Y$_{2}$ScInN$_{4}$ (#47) was studied in vdW-DF3-opt2, where its lowest zone-center optical phonon frequency (negative if imaginary) equals 77.98 cm⁻¹.

CuGeNO (#59) was studied in HSE06, where its electron effective mass equals 0.30 m₀.

Within SCAN+rVV10, NaCaCdBi (#216) is found to have a ΔE$_{f}$ of -0.53 eV per atom.

zinc-blende InSb (+1% [110] uniaxial strain) was studied in LAK, where its strain-induced change in total energy equals 0.523 meV atom⁻¹ and its uniaxial stress (tension positive) equals 0.550 GPa.

In experiments on KF (NaCl type, Fm-3m), the density is 2.48 g/cm³ (293 K). KF (P63/mmc) was studied in PBEsol, where its calculated density equals 2.120 g/cm^3, its ⟨d$_{NN}$⟩ equals 2.580 Å, its a equals 4.468 Å, its c equals 5.265 Å and its average nearest-neighbor distance at the 5-coordinate K site equals 2.601 Å.

Li$_{3}$AgSn$_{2}$O$_{6}$ (#4) was studied in HSE06, where its mean atomic volume equals 13.7 Å³ per atom.

Within HSE06, ScAlSi (#63) is found to have a calculated energy gap of 0.00 eV.

Within r2SCAN+D3(BJ), 1T-HfSe$_{2}$ (#164) (-0.5% [11-20] uniaxial strain) is found to have a lowest zone-center optical phonon frequency (negative if imaginary) of 106.2 cm⁻¹, an average κ$_{L}$ at 300 K of 8.583 W m-1 K-1, a 300 K lattice thermal conductivity (LTC) transverse to the c axis of 11.80 W m-1 K-1, a c-axis lattice thermal conductivity at 300 K of 2.144 W m-1 K-1 and an isotropic average of the lattice thermal conductivity tensor at 300 K in the absence of isotopic disorder of 8.673 W m-1 K-1.

Within r2SCAN0, α-Zn$_{2}$V$_{2}$O$_{7}$ (-1.5% [001] uniaxial strain, lateral dimensions fixed) is found to have a calculated direct band gap of 5.378 eV, a strain-induced change in total energy of 1.519 meV atom⁻¹ and a uniaxial stress (tension positive) of -2.495 GPa.

Within PET-OMat-S (machine-learned potential), In$_{4}$AlPAs$_{4}$ (#44) is found to have a lowest zone-center optical phonon frequency (negative if imaginary) of 44.92 cm⁻¹.

Within M06-HF, Ba2ZnO3 (Immm) (on the lattice of Sr2ZnO3) is found to have a calculated energy gap of 7.89 eV.

Au$_{2}$In$_{2}$TeSe$_{3}$ (#5) was studied in SCAN+rVV10 (remark: doubtful: it includes the strain energy of another functional's geometry), where its ΔE$_{f}$ equals -0.30 eV per atom.

Cd$_{2}$HgMg$_{2}$S$_{5}$ (#160) was studied in PBEsol, where its mean atomic volume equals 24.0 Å³ per atom.

Within HSE06, Ga2MoWO8F2 (P-4m2) (remark: without LO-TO splitting) is found to have a highest phonon wavenumber at q = 0 (without LO–TO splitting) of 1050 cm⁻¹.

Within PET-OMAD-S (machine-learned potential), Ta$_{3}$NbHf$_{2}$C$_{6}$ (#156) is found to have an elastic tensor component C$_{44}$ of 206.7 GPa, a Hill-averaged Poisson ratio of 0.250, a speed of sound (longitudinal, polycrystalline) of 6.179 km/s, a shear sound speed (polycrystalline) of 3.568 km/s and an elastic-constant Debye temperature T$_{D}$ of 525.1 K.

Hf4SiC2S (P-6m2) was studied in HSE06, where its mean atomic volume equals 15.2 Å³ per atom.

Within HSE06, Hf$_{2}$CSe (#160) is found to have a mean atomic volume of 15.8 Å³ per atom.

Within PBEsol, Cd$_{2}$HgZnTe$_{4}$ (#8) is found to have a bulk elastic modulus of 43 GPa.

Within Stillinger-Weber (force field), Cd3HgTe4 (R3m) (remark: without LO-TO splitting) is found to have a highest phonon wavenumber at q = 0 (without LO–TO splitting) of 202 cm⁻¹.

YTeF (R-3m) was studied in r2SCAN, where its calculated energy gap equals 0.81 eV.

NiCu$_{2}$Al (#139) was studied in EAM (force field) (remark: doubtful: it relaxed to a cell whose proportions differ from the given one's by over 8%), where its mean atomic volume equals 12.9 Å³ per atom.

In$_{2}$SbGaAlAs$_{5}$ (#8) was studied in r2SCAN-L (remark: doubtful), where its electron effective mass equals 0.56 m₀.

Within PET-OMat-S (machine-learned potential), Sr$_{2}$MgZn (#160) is found to have a ΔE$_{f}$ of -0.06 eV per atom.

HfPt$_{4}$S$_{10}$ (#12) (in the HfSn$_{4}$S$_{10}$ lattice) was studied in rVV10, where its calculated direct band gap equals 0.912 eV.